low-density amorphous InGaZnO₄ (5.53 g/cm³), In atom (bonded to 5 O; 3.76 Å from the defect) at an O vacancy holding one H (charge -1; as H on metal; the missing O was bonded to 2 In and 1 Ga; nearest metals In at 1.4 Å, In at 2.1 Å, Ga at 2.7 Å, Ga at 3.2 Å and Zn at 3.2 Å)
functional: DFT (r2SCAN)
remark: not checked against measurements; a learned potential made the glass; it may ionize in a larger cell; metals trap two of the electrons, and in HSE06 such forms are almost never as stable as charge +1; without the cell's charged background, about 0.2 eV higher per unit of positive charge; with the core hole its sign may differ
initial-state In 1s binding-energy shift (relative to its element's mean in the defect-free film): -0.04 eV
initial-state In 1s binding-energy shift (relative to the same atom without the defect): -0.02 eV